Computed values

Compound, System, Theory, Remark, Result
W(110) (clean surface), "reaction C8H10N* + H2O → PhNMe2 + OH* at a full inhibitor layer of N,N-dimethylaniline (bound by PhNMe2 → C8H10N* + ½ H2; 2.0 per nm²), supercell area 1.48 nm², p_gas = 10 Pa", transition-state theory on optB88-vdW//r2SCAN+rVV10, r2SCAN+rVV10 missed its lab check on layers' densities and losses, "Arrhenius activation energy of the gaseous product's desorption step, 250 °C 1.34 eV; log10(k_des/s⁻¹) of the gaseous product at 250 °C 7.9"
hydroxylated α-cristobalite SiO2(101) (4.9 single silanols/nm²), "reaction O-H* + HfCp(NMe2)3 → O-Hf(C5H5)(NMe2)2* + HNMe2 (HfCp(NMe2)3 = (cyclopentadienyl)tris(dimethylamido)hafnium), 1.63 nm² periodic slab model", ωB97M-V//r2SCAN+rVV10, r2SCAN+rVV10 missed its lab check on barriers; a lower path may exist, energy barrier with respect to the adsorbed state 0.15 eV; saddle-point energy relative to the isolated reactants -0.98 eV
amorphous HfO2 with 6.7 OH per nm², "reaction O-H* + HfCl4 → O-HfCl3* + HCl at a full inhibitor layer of p-toluidine (bound by toluidine + OH* → C7H8N* + H2O; 4.2 per nm²), 1.19 nm² cell", rev-vdW-DF2//r2SCAN+rVV10, not checked against measurements; an unconfirmed saddle; one patch of a glass that a learned potential made; other bonds change too, "saddle-point energy relative to the isolated reactants 1.65 eV; energy barrier with respect to the adsorbed state 2.00 eV; E_TS(inhibited) − E_TS(uninhibited), each at its best site 2.97 eV"
Cu(100) (clean surface), "reaction Ru(EtCp)2 → C14H17Ru* + H* (by C-H scission; Ru(EtCp)2 = bis(ethylcyclopentadienyl)ruthenium) at a full inhibitor layer of aniline (bound by aniline → C6H6N* + ½ H2; 3.9 per nm²), 1.01 nm² periodic slab model", r2SCAN+rVV10, -, "d_TS(C–H), reacting atoms 1.82 angstrom; d_TS(H–Cu), reacting atoms 2.96 angstrom; d_TS(C–Cu), reacting atoms 2.13 angstrom"
bare TiN(100), "reaction [C4H10N]* + Mo(CO)6 → [C4H10N]Mo(CO)5* + CO at a full inhibitor layer of butylamine (bound by BuNH2 → C4H10N* + ½ H2; 5.6 per nm²), 1.78 nm² cell, gas at 10 Pa", transition-state theory on rev-vdW-DF2//r2SCAN+rVV10, "not checked against measurements; from a constrained structure, not a true saddle; with estimated vibrations", log10 γ (γ = reaction probability per collision) at 250 °C -43.5
Ru(0001) (clean surface), "bis(ethylcyclopentadienyl)ruthenium adsorbed on a full inhibitor layer of phenylphosphonic acid (bound by PhPO3H2 → PC6H6O3* + ½ H2; 1.9 per nm²), less one molecule per cell,, 1.57 nm² periodic slab model", transition-state theory on r2SCAN+rVV10, not checked against measurements; with estimated vibrations, "Arrhenius activation energy of molecular desorption at 250 °C 1.69 eV; log10 of the pre-exponential for desorption of the adsorbed molecule without reaction, in s⁻¹, at 250 °C 18.5; log10 k_des (k_des in s⁻¹) for desorption of the intact molecule at 150 °C -1.7; log10 k_des (k_des in s⁻¹) for desorption of the intact molecule at 250 °C 2.2; log10 k_des (k_des in s⁻¹) for desorption of the intact molecule at 350 °C 4.8"